Within r2SCAN + Landauer transport, the Σ99 (557)[1-10] symmetric tilt grain boundary in fcc Cu (remark: this method missed its lab check; a lower structure may exist; may depend on the cell's size) is found to have an AR of 0.116 fΩ m², an electron reflection coefficient R (mean) of 11.4 % and a Landauer conductance divided by cross-sectional area of 0.9879 ×10¹⁵ S/m².

Within rev-vdW-DF2, the reaction RhCp(CO)2* → Rh(cyclo[CCHCHCHCH])(CO)2* + H* on Rh(111) precovered with 12.7 H per nm² (1.57 nm² cell) (remark: this method missed its lab check on clean surfaces' barriers) is found to have an E$_{a}$ from the adsorbed reactant of 1.29 eV, a transition-state energy relative to the gas-phase reactant of -1.29 eV and a ΔΔE_TS (covered − clean, each vs. gas phase) of 1.35 eV.

Within HSE06 on r2SCAN geometries, an O atom (bonded to 3 In and 1 Zn; 3.00 Å from the defect) at interstitial H (charge +1; as a hydroxyl; nearest metals Ga at 2.5 Å, In at 2.6 Å, In at 2.6 Å, Zn at 2.8 Å and In at 2.9 Å) in amorphous InGaZnO_x (In/Ga/Zn molar ratio 2/1/1) (remark: such values missed their lab check; a learned potential made the glass) is found to have a ¹⁷O quadrupole coupling C_Q (eQV_zz/h) of -2.56 MHz.

the gas-phase dissociation RuF3(OH)⁻ → RuF3 + OH⁻ was studied in ωB97M-V//ωB97X-D3(BJ) (remark: not checked against measurements), where its dissociation energy D_0 equals 4.96 eV.

A Zn-on-Ta substitution in theta-TaN (P-6m2) was studied in DFT-PBEsol (remark: not checked against measurements), where its lowest eigenvalue of the elastic dipole tensor (positive for lattice expansion) equals -6.2 eV, its P$_{2}$, elastic dipole tensor eigenvalue with P$_{1}$ ≤ P$_{2}$ ≤ P$_{3}$ (positive for expansion) equals 1.2 eV and its maximum eigenvalue of the elastic dipole tensor P$_{ij}$ (positive = expansive) equals 1.2 eV.

Within LAK on r2SCAN geometries, a Ga atom (bonded to 4 O; 3.86 Å from the defect) at an O vacancy holding two H (charge +2; as one H on metal and a hydroxyl; the missing O was bonded to 1 In, 1 Ga and 1 Zn; nearest metals Ga at 2.1 Å, Zn at 2.5 Å, In at 2.7 Å, Zn at 3.3 Å and Ga at 3.5 Å) in amorphous In-Ga-Zn oxide (In:Ga:Zn = 1:3:6) (remark: such values missed their lab check; a learned potential made the glass) is found to have a C_Q(⁷¹Ga) of -18.4 MHz.

H diffusion into the Si-terminated CoSi$_{2}$(111) surface (2.0 H atoms/nm², from its most stable site on the surface to that up to 2.58 Å deep, no tunneling) was studied in BEEF-vdW + harmonic transition-state theory on rescaled rev-vdW-DF2 geometries and vibrations (remark: not checked against measurements; the thin clean slab is slightly more stable with its upper planes slid), where its rate constant at 200 °C expressed as log₁₀(k/s⁻¹) equals -0.7, its rate constant at 300 °C expressed as log₁₀(k/s⁻¹) equals 1.7 and its rate constant at 400 °C expressed as log₁₀(k/s⁻¹) equals 3.4.

A Fe-on-In substitution in bixbyite In$_{2}$O$_{3}$ (Ia-3) (charge 0, spin 5/2, on the In site with 6 O at a mean 2.19 Å, about C2 symmetry, nucleus: In with 6 O at 2.13 to 2.24 Å, 3.82 Å from the atom with the most spin, mean of 2 alike) was studied in r2SCAN on HSE06 geometries (remark: the isotropic part lacks core polarization), where its isotropic hyperfine coupling constant a$_{iso}$ for ¹¹⁵In equals 3.42 MHz and its anisotropic ¹¹⁵In hyperfine interaction constant b (A∥ = a + 2b) equals 0.72 MHz.